First-principles data

Formula, Symmetry, Method, Remark, Formation energy [eV/atom]
AgW, No. 65, TPSS, doubtful: it relaxed to a cell whose proportions differ from the given one's by over 8%, 0.68
LiNaSb2Se4, No. 8, PBEsol+D3, doubtful: it includes the strain energy of another functional's geometry, -0.66
Ge2C3, No. 166, LDA, doubtful: it includes the strain energy of another functional's geometry, 0.75
Li2CaTa2O7, I4/mmm, SevenNet-0 (machine-learned potential), -, -2.82